Ca6GeO8 (space group No. 225), neutral Ge-on-Ca antisite (Ge_Ca), 30-atom supercell, referenced to the pure elements by r2SCAN+D3(BJ)-ATM -> E_f 5.08 eV
InNb12Pd3 (space group No. 47), neutral Nb-site vacancy (V_Nb) (site 1 of 5), 32-atom supercell, referenced to the pure elements by r2SCAN -> E_f 2.58 eV
C3NTi4 (space group No. 221), neutral C-on-N antisite (C_N), 32-atom supercell, referenced to the pure elements by PET-OMAD-S (machine-learned potential) -> E_f 2.31 eV
C3Hf3NZr (space group No. 8), neutral C-site vacancy (V_C) (site 3 of 6), 48-atom supercell, referenced to the pure elements by r2SCAN -> E_f 2.09 eV
Co7Ni2 (space group No. 162), neutral Ni-site vacancy (V_Ni), 27-atom simulation cell, Ni-rich chemical potentials by r2SCAN+rVV10 -> E_f 1.78 eV
AlHf4N2Zn (space group No. 187), neutral N-site vacancy (V_N), 32-atom supercell, referenced to the pure elements by r2SCAN (remark: doubtful) -> E_f 4.74 eV
Li4NpO5 (space group No. 87), neutral H interstitial (H_i), 30-atom supercell, referenced to the pure elements by PBEsol -> E_f 0.42 eV
Sc8As3Te3Se (space group R-3m), neutral Te interstitial, 30-atom cell, from the pure elements by PBEsol -> E_f -3.30 eV